{"formula": "YBiO2I2", "sg": "P4mm", "case": "sheet, 1 layer", "xc": "DFT (LDA)", "remark": "doubtful", "electron affinity [eV]": 4.58}